Simulation summary

When AlScZr2 intermetallic in No. 25 is calculated with PBEsol, the formation enthalpy is -0.21 eV atom⁻¹.
We ran MS0 on Be2Cd2STe3 in No. 115 and found that its cell volume per atom is 25.7 Å³/atom.
We ran PBEsol on TiPdIn intermetallic in No. 63 and found that its B0 is 132 GPa.
When Zr3PdZn2 intermetallic in No. 123 is calculated with HSE06, the density of states N(E) averaged over approximately EF ± 0.2 eV is 0.717 states/eV per atom.
We ran r²SCAN on La3RuZn2 intermetallic in No. 123 and found that its density of states N(E) averaged over approximately EF ± 0.2 eV is 0.994 states/eV per atom.
When PbCd4Se5 (lead cadmium selenide) in No. 44 is calculated with PBEsol, the average high-frequency dielectric constant is 7.687 and the directionally averaged long-wavelength refractive index is 2.773.
When ordered CdAs0.5P1.5 in No. 5 is calculated with HSE06, the calculated Eg is 1.30 eV.
We ran MGGAC on InGa2Al2N5 (indium gallium aluminum nitride) in No. 44 (remark: doubtful) and found that its hole effective mass mh* harmonically averaged over directions is 0.637 mₑ.
We ran r²SCAN on HgGa2SnAs4 (mercury gallium tin arsenide) in No. 121 (remark: without LO-TO splitting) and found that its highest-frequency Γ mode without LO–TO splitting is 244 cm^-1.
We ran HSE06+D3(BJ) on In2Ga2TeSe2S in Cm and found that its B0 is 32 GPa.
When LiAl2 intermetallic in No. 225 is calculated with SOGGA, the formation enthalpy is 0.25 eV atom⁻¹.
When TiV2O4 (titanium vanadium oxide) in No. 74 is calculated with optPBE-vdW, the net spin moment is 0.00 μB/atom.
When AlNbO4 (aluminum orthoniobate) in No. 13 (under biaxial strain of +2% in the (100) plane) is calculated with PET-MAD-S 1.6+D3(BJ) (machine-learned potential), the ΔE vs. the undeformed cell is 7.518 meV/atom and the average of the two in-plane principal stresses (tension taken as positive) is 6.077 GPa.
We ran PBEsol on WZnAl2 in I-4m2 (-1% biaxial strain in the (001) plane) and found that its density of states N(E) averaged over approximately EF ± 0.2 eV is 0.142 states/eV per atom, its ΔE vs. the undeformed cell is 3.459 meV/atom and its average of the two in-plane principal stresses (tension taken as positive) is -3.927 GPa.
When double perovskite GeLa2MgO6 (under an applied pressure of 5 GPa) is calculated with evGW0@r2SCAN, the calculated Eg is 7.57 eV.
We ran LDA on Al4Ga2GeLa4Sn in No. 44 and found that its formation enthalpy is -0.67 eV atom⁻¹.